First-principles data

* amorphous TiO₂ surface bearing 4.1 OH groups per nm², reaction O-H* + Ru(EtCp)2 → O-Ru(EtCp)* + EtCpH (Ru(EtCp)2 = bis(ethylcyclopentadienyl)ruthenium) at a full inhibitor layer of 3-hexyne (bound by hexyne + H* → C6H11*; 2.7 per nm²), 1.46 nm² supercell: rev-vdW-DF2//r2SCAN+rVV10 (remark: not checked against measurements; one patch of a glass that a learned potential made; the separated products may be too high) reaction energy between isolated reactants and isolated products 2.20 eV
* gold, vacancy-mediated vanadium diffusion on the gold sublattice, path: the lowest for long-range travel: r2SCAN (remark: a doubtful electronic state; the same calculation in PBEsol missed its lab check) minimum eigenvalue of ΔP_ij = P_ij(saddle) − ⟨P_ij(ground state)⟩, averaged over orientations, P being the elastic dipole tensor (positive for expansion) 1.6 eV, intermediate principal value of the saddle-point elastic dipole tensor relative to the orientation-averaged ground state (positive = expansive) 2.0 eV, maximum eigenvalue of the elastic dipole difference P_saddle − ⟨P_gs⟩, with ⟨ ⟩ the average over orientations (positive = expansive) 7.5 eV
* pseudomorphic Pt film on Mg(0001): PBEsol (remark: the same calculation in r2SCAN+rVV10 missed its lab check on wetting) ΔE_f (ML 1) per atom vs. unstrained bulk metal, negative for wetting 0.16 eV, layer 2 addition energy per atom, relative to the equilibrium bulk metal 1.01 eV, layer 3 addition energy per atom, relative to the equilibrium bulk metal 0.18 eV, change in surface free energy from the first ML at 0 K, with the metal chemical potential set to the bulk metal 0.30 J/m², energy of the substrate-capped first monolayer relative to the uncapped overlayer, per film atom -1.10 eV
* bare Co(0001), ordered monolayer of the phosphonic acid C2H7O3P (R-PO(OH)2 → RPO3H* + ½ H2, R = ethyl), 3.81 molecules per nm², 1 per cell: r2SCAN+rVV10 on rev-vdW-DF2 geometries (remark: not checked against measurements) reaction energy per molecule relative to the uncoated surface and gas-phase molecules (negative = favorable) -1.97 eV, substrate work function before coating 5.12 eV
* AlH₃(N(CH₃)₃)* decomposition to AlH₃* and N(CH₃)₃* on the aluminum-terminated (110) surface of Al₃Ti: RPBE//rev-vdW-DF2 E_a from the adsorbed reactant 0.46 eV, E_a,app (from the gas-phase reactant) -0.17 eV
* MoCl₃/Mo(110): detailed balance with unit sticking on r2SCAN+rVV10//rev-vdW-DF2 (remark: the same calculation in rev-vdW-DF2 missed its lab check on binding energies; some starts fell apart, so it may be short-lived) log10 of the thermal desorption rate constant k_des in s⁻¹ at 200 °C -32.8, log10 of the thermal desorption rate constant k_des in s⁻¹ at 300 °C -23.9, log10 of the thermal desorption rate constant k_des in s⁻¹ at 400 °C -17.7
* clean copper (111) surface, ordered monolayer of the phosphonic acid C18H39O3P (R-PO(OH)2 → RPO3* + H2, R = octadecyl): BEEF-vdW on rev-vdW-DF2 geometries (remark: not checked against measurements; a small difference, which magnifies errors) incremental reaction energy per added molecule (3.64 → 4.55 nm⁻², negative if exothermic) -2.8 eV
* gas-phase dissociation AlEt3⁻ → AlEt2 + C2H5⁻: ωB97M-V//ωB97X-D3(BJ) (remark: not checked against measurements; the ion is at best metastable) ΔE_diss(0 K) 3.53 eV